Formula; System; Functional; Remark; Result
GeS/MoO3 bilayer; -; r2SCAN+rVV10; unreliable, as it has next to no gap; interlayer binding energy per unit area 14.75 meV/Å^2
film of NiSi2 on 3C-SiC (100); -; r2SCAN; -; interfacial energy per unit area (γ_int) 1.59 J m-2
film of Y on SiGe (110); -; r2SCAN with HSE06 band edges; -; "n-SBH 0.51 eV; p-SBH 0.53 eV"
AlN/AlxGa1−xN (x = 0.125) heterojunction, pseudomorphic on GaN(0001); -; HSE06+SOC; -; "barrier height for electrons going from AlN to Al0.125Ga0.875N -1.216 eV; calculated bandgap of AlN 5.080 eV; calculated bandgap of Al0.125Ga0.875N 3.466 eV"
crystalline V3AlN4 on amorphous Al2O3 with 4.5 O/nm² between them; -; r2SCAN with HSE06 band edges; "a learned potential made the glass; doubtful"; p-SBH 2.836 eV
orthorhombic TiGe2 (111)/hexagonal ZnS (10-10) [4H polytype] interface; -; r2SCAN+rVV10; this method failed a lab check: work of separation; work of separation (WoS) 0.66 J m-2
film of Sc on AlGaN2 (0001); -; r2SCAN with HSE06 band edges; this method failed its lab check; "n-SBH 1.65 eV; p-SBH 2.54 eV"
hexagonal Ti2AlC (0001)/cubic LaAlO3 (110) interface; -; r2SCAN+rVV10 with HSE06 band edges; this method failed a lab check: a barrier's change between two metals on one substrate; "n-SBH 0.50 eV; p-SBH 4.37 eV"
tetragonal TiAl (110)/hexagonal NbB2 (10-11) interface; -; r2SCAN+rVV10; -; "work of separation (WoS) 3.37 J m-2; minimum interfacial distance 2.19 angstrom; contact potential difference Φ(TiAl) − Φ(NbB2) -0.19 eV"
hexagonal ScB2 (0001)/6H SiC (0001)B interface; -; r2SCAN+rVV10; -; "minimum interfacial distance 2.39 angstrom; dipole potential step across the interface -1.10 eV"
film of Zn on ZnSe (110); -; r2SCAN; -; interfacial energy per unit area (γ_int) 0.82 J m-2
monoclinic AlGa3N4 (010) [wurtzite (11-20)]/hexagonal ZnO (11-20) interface; -; r2SCAN+rVV10; -; "work of separation (WoS) 3.58 J m-2; minimum interfacial distance 1.83 angstrom; dipole potential step across the interface 0.13 eV"
CaF2 (110) (fluorite structure)–TiN (001) interface; -; r2SCAN+rVV10 with HSE06 band edges; -; n-SBH 2.50 eV
In2Se3-oct/HfNI bilayer; -; HSE06 with r2SCAN's spin-orbit shift; unreliable, as it has next to no gap; "calculated bandgap of HfNI 1.367 eV; calculated bandgap of In2Se3-oct 1.504 eV"
hexagonal Ti2AlC (0001)/tetragonal ZnP2 (001) interface; -; r2SCAN+rVV10; -; "minimum interfacial distance 2.44 angstrom; dipole potential step across the interface 0.59 eV"
Mg on Ga2AsSb(001); -; r2SCAN; -; interfacial energy per unit area (γ_int) -0.18 J m-2
film of amorphous Hf0.6Ga0.4O1.31N0.33 on SiGe3; -; dielectric-dependent PBE0; "a learned potential made the glass; this method failed its lab check"; calculated energy gap of the insulator 4.761 eV
hexagonal Cd (0001)/cubic CsBr (110) interface; -; r2SCAN+rVV10; this method failed a lab check: work of separation; work of separation (WoS) 0.34 J m-2
C in place of Ge at the interface of TiGe2(010) on Ge(001); 1.24×10¹⁴ per cm²; r2SCAN; "another sort of site lies lower; the Fermi level reaches a band edge; an idealized interface; this method failed its lab check"; Schottky barrier height change for electrons relative to the clean interface -0.03 eV
film of FeAl on α-Ga2O3 (0001); -; r2SCAN with HSE06 band edges; this method failed its lab check; "n-SBH -0.06 eV; p-SBH 4.69 eV"
hexagonal WN (0001)/rhombohedral AlF3 (10-11) interface; -; r2SCAN+rVV10; -; "minimum interfacial distance 2.04 angstrom; dipole potential step across the interface -2.24 eV"
film of amorphous Lu0.9Zr0.1O1.55 on GaN; -; r2SCAN; a learned potential made the glass; "density ρ of the insulating film 8.884 g/cm^3; ε∞ of the gate dielectric 3.756"
NiSi2 (110) contact to ZrS3 monolayer; -; r2SCAN+rVV10; -; "work of adhesion W_adh for rigid separation 0.616 J m-2; interlayer distance 2.751 angstrom; contact work function 4.733 eV; vacuum-level shift ΔE_vac upon sheet adsorption -0.024 eV"
film of ZrBi on GaN (0001); -; r2SCAN with HSE06 band edges; this method failed its lab check; "n-SBH 0.54 eV; p-SBH 2.61 eV"
hexagonal PtSb (10-11)/tetragonal MgF2 (110) interface; -; r2SCAN+rVV10; this method failed a lab check: work of separation; work of separation (WoS) 0.53 J m-2
film of YCu5 on Ge (110); -; r2SCAN; -; interfacial energy per unit area (γ_int) 0.33 J m-2
Fm-3m NiSi2(111) on P-3m1 CaZn2As2(0001); -; r2SCAN+rVV10; -; "minimum interfacial distance 2.38 angstrom; dipole potential step across the interface 0.03 eV"
film of Gd5Si3 on Si (111), with segregated Al; -; r2SCAN with HSE06 band edges; "this method failed its lab check; 4f levels left out"; "n-SBH 0.38 eV; p-SBH 0.74 eV"
film of Hf2Ni on 3C-SiC (110); -; r2SCAN with HSE06 band edges; this method failed its lab check; "n-SBH 0.47 eV; p-SBH 1.75 eV"
bcc Nb (110)/orthorhombic CsPbBr3 (010) interface; -; r2SCAN+rVV10; -; "minimum interfacial distance 2.63 angstrom; dipole potential step across the interface -0.27 eV"
film of TaN on InGaP2 (110); -; r2SCAN with HSE06 band edges; "this method failed a lab check: a barrier's change between two contacts on one III–V crystal; this method failed a lab check: a barrier's change between two nitrides or other such compounds on Si or Ge"; "n-SBH 0.70 eV; p-SBH 1.04 eV"
PtSTe on Mo0.5W0.5S2; -; HSE06 with r2SCAN's spin-orbit shift; -; "calculated bandgap of Mo0.5W0.5S2 2.051 eV; calculated bandgap of PtSTe 1.230 eV"